Measurements on SiO2 (amorphous) find an ionisation energy of 9.4 eV. With HSE06@PBE, we obtain for the (0001) surface of α-quartz SiO2 (space group P3221) (5.5 Å film) an ionization energy of 9.65 eV.
When CoPd (Fm-3m) is measured, the saturation moment per atom is 1.16 μB (extrapolated to 0 K and infinite field, magnetic induction). Calculations on CoPd (space group R-3m) with PBE yield a magnetic moment of 1.09 Bohr magnetons per atom.
Calculations on a sheet of YNbSe4 (space group P2/m) (2 layers) with PBE+D3(BJ) yield a work function of 5.70 eV.
With PBE+D3(BJ), we obtain for Rb5H4Cl (space group I4/mmm) (remark: doubtful: it includes the strain energy of another functional's geometry) a formation energy from the elements of -0.53 eV/atom.